formula; space group; case; method; remark; result
(110) B2 ZnRh surface; -; 14.7 Å thick film; r²SCAN+SOC; -; work function Φ 4.85 eV
L12 Ru3Nb; Pm-3m; -; LDA; -; DOS within ~0.4 eV of EF 1.091 states/eV per atom
W3Fe; Fm-3m; W-site Ni (next to 8 W), substituted fraction x = 1/24; r²SCAN; -; "a-axis lattice constant 6.189 Å; average of the 8 shortest interatomic distances from the doping site 2.634 Å; ΔV/V (per-atom volumes) -1.335 %"
(100) PdCs2I2Cl4 surface; I4/mmm; 8.0 Å thick film; PBEsol; -; conduction band minimum below the vacuum level 5.10 eV
YSc3In2N6; P-3m1; neutral In vacancy, 36-atom cell; r²SCAN+D3(BJ)-ATM; doubtful: the moment doesn't fit the electron count, so bands are partly filled on this k-mesh; "net spin magnetic moment per cell 1.938 μB; max. atomic spin moment ms 0.398 μB"
Ca2LuSbO6; R-3; (11-20) surface, 8.6 Å film; r²SCAN; -; computed direct band gap 2.700 eV
Y8GaGe3Te4; R-3m; Sn substituting for Ge, 1 in 6; HSE06; -; energy of substitution 0.61 eV
ZnTi2N MAX phase; -; Zn-site Si, Si doping level: 12.5%; r²SCAN; -; "a-axis lattice constant 3.000 Å; lattice constant c 13.23 Å; average of the 12 shortest interatomic distances from the doping site 2.873 Å; ΔV/V (per-atom volumes) -0.894 %"
Ti2Hf5C7; P-1; neutral C interstitial, 42-atom supercell, referenced to the pure elements; r²SCAN; -; defect formation enthalpy ΔHf 2.67 eV
Pt3CoSe8; R-3m; -; r²SCAN+rVV10; -; formation energy from the elements -0.39 eV atom⁻¹
Zn6Cd6S9Te2Se; P31m; -; MACE-MPA-0 (machine-learned potential); -; volume per atom 25.1 A^3/atom
Nb2TiPtS8; P3m1; Nb-site W (site 2 of 2), substituted fraction x = 1/8; rVV10; -; DOS within ~0.4 eV of EF 0.399 states/eV per atom